First-principles data

r2SCAN gives Mo₂Rh₂Pt₅ (No. 12) a first-neighbor distance r(Rh–Pt) of 2.70 Å, a d_NN(Pt–Pt) of 2.71 Å and a first-neighbor distance r(Mo–Pt) of 2.72 Å. r2SCAN gives Ba2Pd6GeB (R-3m) a first-neighbor distance r(Pd–B) of 2.14 Å, a first-neighbor distance r(Pd–Ge) of 2.59 Å and a first-neighbor distance r(Ba–Pd) of 3.19 Å. r2SCAN gives Pr₅Ru₁₉P₁₂ (No. 189) a first-neighbor distance r(Ru–P) of 2.25 Å, a first-neighbor distance r(Pr–P) of 3.01 Å and a first-neighbor distance r(Pr–Ru) of 3.07 Å. r²SCAN+rVV10 predicts that RbTcI₆ (No. 12) has a first-neighbor distance r(Tc–I) of 2.71 Å and a first-neighbor distance r(Rb–I) of 3.83 Å. r2SCAN gives Hf₃Se (No. 82) a first-neighbor distance r(Hf–Se) of 2.72 Å. r²SCAN+rVV10 predicts that SrMn₂Sb₂ (No. 164) has a first-neighbor distance r(Mn–Sb) of 2.71 Å and a first-neighbor distance r(Sr–Sb) of 3.34 Å. r²SCAN+rVV10 predicts that C₉H₁₀F₆O₅ (No. 4) has a first-neighbor distance r(H–O) of 0.99 Å, a first-neighbor distance r(C–H) of 1.09 Å, a first-neighbor distance r(C–O) of 1.22 Å and a first-neighbor distance r(C–F) of 1.34 Å. r²SCAN+U gives FePO₄ (No. 14) a first-neighbor distance r(P–O) of 1.53 Å and a first-neighbor distance r(Fe–O) of 1.86 Å. r²SCAN+rVV10 predicts that ordered Cs₀.₅Rb₀.₅SbSe₂ (No. 5) has a first-neighbor distance r(Sb–Se) of 2.57 Å, a first-neighbor distance r(Cs–Se) of 3.51 Å and a first-neighbor distance r(Rb–Se) of 3.51 Å. r²SCAN+rVV10 gives Bi(HF)(BF4)2F (P21/m) a first-neighbor distance r(H–F) of 0.98 Å, a first-neighbor distance r(B–F) of 1.35 Å and a first-neighbor distance r(Bi–F) of 2.19 Å. r²SCAN+rVV10 predicts that CaAg₂GeSe₄ (No. 23) has a first-neighbor distance r(Ge–Se) of 2.36 Å, a first-neighbor distance r(Ag–Se) of 2.59 Å and a first-neighbor distance r(Ca–Se) of 3.02 Å. r2SCAN predicts that Ni₁₄RhZn (No. 38) has a d_NN(Ni–Ni) of 2.45 Å, a first-neighbor distance r(Ni–Rh) of 2.48 Å and a first-neighbor distance r(Ni–Zn) of 2.49 Å. r2SCAN predicts that ZrGeAs (No. 129) has a d_NN(Ge–Ge) of 2.61 Å and a first-neighbor distance r(Zr–As) of 2.77 Å. r²SCAN+rVV10 predicts that K₂BaBiH (No. 123) has a first-neighbor distance r(K–H) of 2.63 Å, a first-neighbor distance r(Ba–H) of 2.86 Å and a first-neighbor distance r(Ba–Bi) of 3.72 Å. r²SCAN+rVV10 predicts that C22H28MnN4O6 (P-1) has a first-neighbor distance r(H–O) of 0.98 Å, a first-neighbor distance r(H–C) of 1.08 Å, a first-neighbor distance r(C–O) of 1.25 Å, a first-neighbor distance r(N–C) of 1.32 Å, a d_NN(C–C) of 1.37 Å and a first-neighbor distance r(Mn–O) of 2.17 Å. r2SCAN predicts that Co2Pt4CuAu (P4mm) has a first-neighbor distance r(Co–Pt) of 2.61 Å, a first-neighbor distance r(Pt–Cu) of 2.63 Å and a d_NN(Au–Au) of 2.73 Å. r2SCAN gives TiNbV₄ (No. 216) a d_NN(V–V) of 2.50 Å, a first-neighbor distance r(Nb–V) of 2.94 Å and a first-neighbor distance r(Ti–V) of 2.94 Å. r2SCAN gives ZrPtIn (P-62c) a first-neighbor distance r(Pt–In) of 2.71 Å and a first-neighbor distance r(Zr–Pt) of 2.86 Å. r2SCAN gives Y₄ZnGa₃ (No. 25) a d_NN(Ga–Ga) of 2.60 Å, a first-neighbor distance r(Zn–Ga) of 2.62 Å, a first-neighbor distance r(Y–Ga) of 3.03 Å and a first-neighbor distance r(Y–Zn) of 3.05 Å. r2SCAN gives FeOsZn (P4/nmm) a first-neighbor distance r(Fe–Zn) of 2.62 Å and a d_NN(Os–Os) of 2.62 Å. r2SCAN gives Sr₃H₅At (No. 63) a first-neighbor distance r(Sr–H) of 2.41 Å and a first-neighbor distance r(H–At) of 3.48 Å. r2SCAN gives PtAl₄B (No. 141) a first-neighbor distance r(Al–B) of 2.41 Å and a first-neighbor distance r(Pt–Al) of 2.50 Å. r²SCAN+rVV10 gives Ag3SbTe3 (R3c) a first-neighbor distance r(Ag–Te) of 2.80 Å and a first-neighbor distance r(Sb–Te) of 2.84 Å. r²SCAN+U gives SrCu2F6 (C2/m) a first-neighbor distance r(Cu–F) of 1.90 Å and a first-neighbor distance r(Sr–F) of 2.42 Å. r²SCAN+rVV10 gives CsCoUSe₃ (No. 11) a first-neighbor distance r(Co–Se) of 2.45 Å, a first-neighbor distance r(U–Se) of 2.84 Å and a first-neighbor distance r(Cs–Se) of 3.60 Å. r²SCAN+rVV10 predicts that C5H6N2O4 (P-1) has a first-neighbor distance r(H–O) of 0.99 Å, a first-neighbor distance r(H–N) of 1.04 Å, a first-neighbor distance r(C–H) of 1.08 Å and a first-neighbor distance r(C–O) of 1.21 Å. r2SCAN gives Ca₂Mg₃In (No. 166) a d_NN(Mg–Mg) of 3.05 Å, a first-neighbor distance r(Mg–In) of 3.09 Å and a first-neighbor distance r(Ca–In) of 3.57 Å. r2SCAN gives Ac3Cu2RhO9 (C2/m) a first-neighbor distance r(Cu–O) of 1.95 Å, a first-neighbor distance r(Rh–O) of 1.96 Å and a first-neighbor distance r(Ac–O) of 2.66 Å. r²SCAN+rVV10 predicts that TlAuS (No. 51) has a first-neighbor distance r(Au–S) of 2.32 Å and a first-neighbor distance r(Tl–S) of 3.06 Å. r²SCAN+rVV10 gives C9H9BrCuN5 (P-1) a first-neighbor distance r(C–H) of 1.08 Å, a d_NN(N–N) of 1.31 Å, a first-neighbor distance r(C–N) of 1.33 Å, a d_NN(C–C) of 1.38 Å, a first-neighbor distance r(Cu–N) of 1.96 Å and a first-neighbor distance r(Cu–Br) of 2.38 Å. r²SCAN+rVV10 predicts that C₄H₁₂FNO₄Os (No. 39) has a first-neighbor distance r(H–C) of 1.09 Å, a first-neighbor distance r(N–C) of 1.49 Å, a first-neighbor distance r(Os–O) of 1.72 Å and a first-neighbor distance r(Os–F) of 2.10 Å. r2SCAN predicts that PdPt (No. 59) has a first-neighbor distance r(Pd–Pt) of 2.77 Å.